Simulation summary

Formula, Space group, Theory, "Sizes of spin moments (with spin-orbit coupling, Ce) [μB]", Net spin moment (with spin-orbit coupling) [μB per formula unit]
Cs3CeTh2Se6, C2/m, r2SCAN+rVV10, 1.11, 1.62